DFT results

ScY₃La₂Se₉ (P3m1) was studied in HSE06, where its energy of formation equals -2.0 eV/atom.
Within vdW-DF2, MnAg₂I₆ (Fm-3m) (remark: doubtful: it includes the strain energy of another functional's geometry) is found to have an energy of formation of -0.4 eV/atom.
Within PBEsol, In₄TeS₃ (C2/m) (Cm order with 0% unlike pairs) is found to have an energy of formation of -0.4 eV/atom.
Within rev-vdW-DF2, SnReS2Se2 (P-3m1) is found to have an energy of formation of -0.2 eV/atom.
Within LDA+SOC, Rh₇Au (Fm-3m) (remark: doubtful: it includes the strain energy of another functional's geometry) is found to have an energy of formation of 0.1 eV/atom.
Sc₂Sr₂O₅ (P4/mmm) was studied in vdW-DF2 (remark: doubtful: it includes the strain energy of another functional's geometry), where its energy of formation equals -3.6 eV/atom.
Within MACE-MPA-0 (machine-learned potential), Na3ClI2 (Imm2) (remark: doubtful: it relaxed to a cell whose proportions differ from the given one's by over 8%) is found to have an energy of formation of -1.5 eV/atom.
Ba₅Sb₂OSe (P4/mmm) was studied in PBEsol, where its energy of formation equals -1.6 eV/atom.